Calculated properties

At the rev-vdW-DF2 level, the W adatom at the S surface of suspended single-layer Janus 2H-WSSe shows a ground-state charge for electron chemical potential at midgap of 0.00 e.
According to r2SCAN + T-matrix and Boltzmann transport, substitutional C on the P site (C_P) in cubic AlP (1×10²⁰ cm⁻³ of defects in the -1 charge state, neglecting phonon-carrier scattering) (remark: this method missed its lab check on dopants that give free carriers; the defect's scattering is probably a little low) has a kL (T = 300 K, boundary scattering length 20 nm) of 11.4 W/(m K), a kL (T = 300 K, boundary scattering length 100 nm) of 25.1 W/(m K) and a kL (T = 300 K, boundary scattering length 1000 nm) of 48.2 W/(m K).
According to r2SCAN, wurtzite AlN doped with 33.3% Y on the cation sites (zero stress, one Al32Y16N48 special quasirandom structure (SQS), single-domain) (remark: not checked against measurements) has an elastic stiffness constant C11 of 255 GPa, an elastic stiffness constant C12 of 130 GPa, an elastic stiffness constant C13 of 120 GPa, an elastic stiffness constant C33 of 227 GPa and an elastic stiffness constant C44 of 77 GPa.
At the ωB97M-V//PBE0-D3(BJ) in PySCF level, the gas-phase reaction ZrCl3(OiPr) → ZrCl3(OH) + propene (remark: not checked against measurements) shows a ΔH‡_298K for a single step of 223.9 kJ/mol.
According to r2SCAN+rVV10, clean AlN(10-10) with adsorbed HBr (molecularly adsorbed at 1.08 per nm²) (remark: at best metastable, as a reacted form is lower in r2SCAN+rVV10) has a min. d(Br–Al), adsorbate Br to surface Al of 2.62 Å and a largest change in Br–H bond distance upon adsorption of 0.023 Å.
At the r2SCAN+rVV10 level, cation-anion co-doped Hf0.5Zr0.5O2 (Ga on 3.12% of metal sites, F on 1.56% of anion sites) in the antipolar orthorhombic Pbca phase (zero stress, one Zr16Hf15GaO63F special quasirandom structure (SQS)) shows an effective coordination number (ECN) of O of 3.5, a mean bond length around O of 2.136 Å, an effective coordination number (ECN) of F of 2.6 and a mean bond length around F of 2.197 Å.
According to B3LYP-D4/C-PCM with no outer waters, aqueous [CrO(O2)2(H2O)] (roughly pentagonal pyramidal, singlet, ligand bound by 4 O; ligand, in any protonation state: peroxide) has a highest harmonic vibrational frequency of 3768 cm⁻¹.
At the HSE06 level, isolated copper adatom on an unsupported 2H-WS2 monolayer (remark: not checked against measurements) shows a binding energy of the free neutral atom to the sheet (positive if bound) of 0.62 eV.
At the r2SCAN+rVV10 level, ZrO2 in space group Pca2₁ (No. 29) ((001) film, equibiaxial strain -3%, single domain, long axis labelled 1, polarization axis labelled 3 with its sense taken from the fluorite parent) (remark: not checked against measurements) shows an elastic stiffness constant C11 of 476 GPa, an elastic stiffness constant C22 of 388 GPa, an elastic stiffness constant C33 of 418 GPa, an elastic stiffness constant C23 of 160 GPa, an elastic stiffness constant C13 of 148 GPa and an elastic stiffness constant C12 of 222 GPa.
At the r2SCAN+rVV10 level, monoclinic P21/c ZrO2 with uncompensated V_O on 6.25% of the O sites (unstrained Zr32O60 supercell) (remark: not checked against measurements) shows a total energy difference with respect to the polar Pca2_1 polymorph of -23.0 meV per formula unit.
At the HSE06 on r2SCAN geometries level, an O atom (bonded to 1 In and 2 Zn; 2.99 Å from the defect) at an O vacancy holding one H (charge +1; as H on metal; the missing O was bonded to 2 Ga and 2 Zn; nearest metals Zn at 1.7 Å, Ga at 1.7 Å, Ga at 2.3 Å, Zn at 2.6 Å and Zn at 3.6 Å) in amorphous form of InGaZnO4 (remark: such values missed their lab check; a learned potential made the glass) shows a ¹⁷O C_Q of 4.88 MHz.
At the detailed balance with unit sticking on r2SCAN+rVV10//rev-vdW-DF2 level, Rh(C2H4)2(acac) adsorbed on Rh(111) (acac: acetylacetonate) (remark: the same calculation in rev-vdW-DF2 missed its lab check on binding energies; the slab's lower magnetic state isn't used) shows a lg(k_des/s⁻¹) at T = 200 °C of -13.2, a lg(k_des/s⁻¹) at T = 300 °C of -7.4 and a lg(k_des/s⁻¹) at T = 400 °C of -3.3.